V_Ga near the interface of HfO$_2$ with the (0001) face of GaN, 6.1 Å into GaN from interface 1, Ga-polarity (0001) face of GaN touching HfO$_2$, 4 bonds to N by DFT (r2SCAN) (remark: one site in one model; shallow levels aren't counted; the defect moves or rebonds away from this site) → stable charge with the Fermi level at the VBM of GaN 3 e, stable charge with the Fermi level at the CBM of GaN -3 e
clean Al(111), O atom (in C12H10Co2O6; bonded to C, and to 2 Al of the surface; one of 2 alike) of reacted dicobalt hexacarbonyl tert-butylacetylene (rearranged), at a coverage of 0.91/nm² by r²SCAN+rVV10 (remark: other products may be lower) → bond length O-C 1.39 Å, shortest bond length O-Al (to the surface) 1.86 Å, longest bond length O-Al (to the surface) 1.97 Å, height above the adsorbate-free surface's top heavy atom 1.4 Å
C$_2$H$_5$ adsorbate on molybdenum (110) with ethylbenzene preadsorbed at an areal density of 1.7 nm⁻², 1.75 nm² cell, PhEt: ethylbenzene by optB88-vdW//rev-vdW-DF2 (remark: the same calculation in rev-vdW-DF2 missed its lab check on clean surfaces; the search may have missed a lower arrangement of the layer; the clean surface's cell may differ in width) → change in adsorption energy from the clean surface (positive if weaker) 0.14 eV
iridium (Fm$\bar{3}$m, No. 225), randomly distributed Ta_Ir substitutional defects, defect-to-lattice-site ratio 5.8:100 by DFT (PBEsol) → shortest distance from Ta to the nearest Ta 2.88 Å, shortest distance from Ta to the nearest Ir 2.61 Å, shortest distance from Ir to the nearest Ir 2.64 Å
non-crystalline Ga-Zn oxide of metal composition Ga:Zn = 1:1, O atom (neighbours Ga at 1.91 Å (which has 4 O), Zn at 2.01 Å (5 O), Zn at 2.03 Å (4 O), Zn at 2.09 Å (4 O); 3.14 Å from the defect) at an O vacancy holding two H (charge 0; as two H on metals; the missing O was bonded to 2 Ga and 1 Zn; nearest metals Ga at 1.7 Å, Ga at 2.9 Å, Ga at 3.1 Å, Zn at 3.6 Å and Ga at 3.7 Å) by DFT (r2SCAN) (remark: not checked against measurements; a learned potential made the glass; includes a lasting rearrangement of the glass; with the core hole its sign may differ) → initial-state O 1s binding-energy shift (relative to its element's mean in the defect-free film) 0.77 eV, initial-state O 1s binding-energy shift (relative to the same atom without the defect) 1.28 eV
hydrogen interstitial in a-Ga$_2$O$_3$, 180-atom supercell, sample 3, E$_F$ at the CBM, referenced to ½H$_2$ by HISS (remark: a learned potential made the glass; the activation energy is too high, to judge by measurements) → lowest formation energy plus long-range migration barrier (charge +1) 1.17 eV
β-Si3N4(0001) with 6.0 NH2 and 6.0 NH per nm², band of the scissor of NH2 bonded to Si (the higher in wavenumber of 2 such; one mode per cell) at the reacting site after the step N-H* + N-Hf(NH2)3* → (N)2Hf(NH2)2* + NH3 (earlier: HfCl4 binds at N-H and loses Cl as HCl, then NH3 replaces the grafted group's Cl with NH2, releasing HCl (three times)), 1.5 nm² cell by r²SCAN+rVV10 (remark: not checked against measurements; the product may have lower forms) → infrared intensity (per cell, field normal to the surface) 7.0 km/mol
a single Mo adatom on monolayer 1T-SnS2 by r²SCAN+rVV10 (remark: this method missed its lab check on barriers; assumes that the spin changes freely along the path) → hopping diffusion barrier in the easiest direction 1.602 eV
the reaction Ru(acac)3* → Ru(CH3C(O)CHC(CH2)O)(acac)2* + H* on Ru(10-15) precovered with 10.6 B per nm², 1.69 nm² cell, acac: acetylacetonate by harmonic transition-state theory on optB88-vdW//rev-vdW-DF2 (remark: the same calculation in rev-vdW-DF2 missed its lab check on clean surfaces' barriers; the surface itself rearranges; the search may have missed a lower arrangement of the layer; may be too fast, as any rise to the separated fragments isn't counted) → log10 of the reaction probability per collision from the gas (300 °C) 0.0
an extra F atom in amorphous W64B20N16, mean over cells, no tunneling by r²SCAN + harmonic transition-state theory (remark: not checked against measurements; a site's energy may be too low, if the glass itself settled; a most stable site has a host atom moved to another place, and a lower one may have been missed; one hop may have a higher saddle; a cell of the glass isn't fully settled; the settled glass's own saddles weren't calculated, which makes the barrier unsure; an unconverged hop may be higher; leaves out a cell with no converged saddle; for H in metallic glasses such barriers are mostly above the measured ones; a learned potential made the glass; may be off by several orders of magnitude) → log10 of the diffusivity in m²/s (25 °C) -63.9, log10 of the diffusivity in m²/s (100 °C) -52.4, log10 of the diffusivity in m²/s (400 °C) -32.2
gallium nitride, pair made of magnesium on the gallium site and manganese on the gallium site, charge 0, spin 3/2, about Cs symmetry, nucleus: N with 1 Mn at 1.81 Å, 2 Ga at 1.97 to 1.98 Å and 1 Mg at 2.12 Å, 1.81 Å from the atom with the most spin by hybrid DFT (HSE06) → net p spin on the atom (in its PAW sphere) -0.092 electrons
amorphous In-Ga-Zn oxide (In:Ga:Zn = 1:2:1), Zn atom (bonded to 5 O; 3.99 Å from the defect) at interstitial H (charge +1; as a hydroxyl; nearest metals Ga at 2.5 Å, Ga at 2.5 Å, Zn at 2.9 Å, In at 3.0 Å and In at 4.0 Å) by HSE06 on r²SCAN geometries (remark: such values missed their lab check; a learned potential made the glass; includes a lasting rearrangement of the glass) → quadrupole coupling C_Q of ⁶⁷Zn 15.2 MHz
aqueous-phase conversion of [Ce(C$_4$H$_4$O$_6$)(H$_2$O)$_6$]⁺ to [Ce(C$_4$H$_4$O$_6$)(OH)(H$_2$O)$_5$] with release of H⁺, ligand, in any protonation state: L-tartrate by PBE0-D3(BJ)/SMD//B3LYP-D4 with no outer waters and a literature proton hydration energy (remark: the same calculation in ωB97M-V/SMD missed its lab check; the method's mean absolute error on like measurements is 4.1 log units) → pKa at 25 °C 10.7
Mg-substituted polar orthorhombic Hf$_{0.5}$Zr$_{0.5}$O$_2$ with Mg on 6.25% of cation sites and 3.12% of the O sites vacant to compensate it, (001) film, in-plane biaxial strain +2%, a single quasi-random Hf$_{15}$Zr$_{15}$Mg$_2$O$_{62}$ configuration, best (lowest) unconstrained path found for reversing P in 32 f.u. by DFT (r2SCAN) (remark: not checked against measurements) → switching barrier 17.8 meV per formula unit
bixbyite indium oxide, pair made of magnesium on the indium site and nitrogen on the oxygen site, charge +2, spin 1, on the In site with 6 O at a mean 2.19 Å, about C1 symmetry, nucleus: In with 5 O at 2.09 to 2.19 Å and 1 N at 2.55 Å, 2.55 Å from the atom with the most spin by hybrid DFT (HSE06) → quadrupole coupling eQVzz/h of ¹¹⁵In 283 MHz, field-gradient asymmetry η 0.13, net spin on the atom (in its Voronoi cell) 0.016 electrons, net s spin on the atom (in its PAW sphere) -0.001 electrons, net p spin on the atom (in its PAW sphere) 0.005 electrons, net d spin on the atom (in its PAW sphere) 0.008 electrons
monolayer SnTe in the SnS structure, zigzag strain: +2%, armchair axis: fixed, ions relaxed, initial structure: polar by DFT (r2SCAN) (remark: not checked against measurements) → computed band gap 1.10 eV